Computed values

Crystal & Space group & System & Method & Remark & Surface energy per unit area [J/m^2] \\
\hline
(111) KPdTe surface & P4/nmm, #129 & - & r2SCAN+rVV10 & perhaps lowered by a distortion & 0.2 \\
(107) PbBr surface & I4/mmm, #139 & - & r2SCAN+rVV10 & - & 0.1 \\
(100) BaAuBi surface & F-43m, #216 & - & GGA-PBE & - & 0.3 \\
AuInCl6 & C2 & (20-1) surface & r2SCAN+rVV10 & - & 0.2 \\
(11-1) ThN₂H₂ surface & P2₁/c, #14 & - & r2SCAN+rVV10 & - & 0.8 \\
(20-21) CsPt surface & P6₃/mmc, #194 & - & GGA-PBE & - & 0.3 \\
(110) SrAc₃ surface & Pm-3m, #221 & - & GGA-PBE & - & 0.6 \\
(111) YPtBi surface & F-43m, #216 & - & r2SCAN+rVV10 & - & 1.5 \\
(111) YPt surface & Pm-3m, #221 & - & r2SCAN+rVV10 & - & 1.5 \\
(001) CsIr₂Sb₂ surface & I4/mmm, #139 & another cut & r²SCAN & - & 0.5 \\
(110) LuIn₃ surface & Pm-3m, #221 & - & GGA-PBE & - & 0.7 \\
(0001) Mg₃Nb₆O₉F₂ surface & P-3m1, #164 & - & r²SCAN & - & 1.0 \\
(11-26) calcite LuBO₃ surface & R-3c, #167 & - & r2SCAN+rVV10 & - & 1.3 \\
Pr2FeCoSi6 & Amm2 & (011) surface, no spin & r²SCAN & - & 1.3 \\
(105) YNiRuGe₂ surface & I-4m2, #119 & no spin & r²SCAN & - & 1.4 \\
(11-21) NaAlS₂ surface & P3m1, #156 & - & r2SCAN+rVV10 & perhaps lowered by a distortion & 0.2 \\
(001) CaRuP surface & P4/nmm, #129 & - & r2SCAN+rVV10 & - & 0.6 \\
(10-13) 2H-CdI₂ surface & - & - & rev-vdW-DF2 & - & 0.2 \\
(001) BaCN₂ surface & I4/mcm, #140 & - & r2SCAN+rVV10 & - & 0.8 \\
BaIn2SiTe6 & I422 & (100) surface & r2SCAN+rVV10 & - & 0.3 \\
(110) Ba₃Ir₄Sn₄ surface & I-43m, #217 & another cut & r2SCAN+rVV10 & - & 1.2 \\
(001) LuYTi₄Ge₂ surface & Amm2, #38 & - & r²SCAN & - & 0.9 \\
KNiSn3 & I4mm & (001) surface, no spin & r2SCAN+rVV10 & - & 0.7 \\
Li4Sc5Po6Te4 & C2/m & (001) surface & r2SCAN+rVV10 & - & 0.4 \\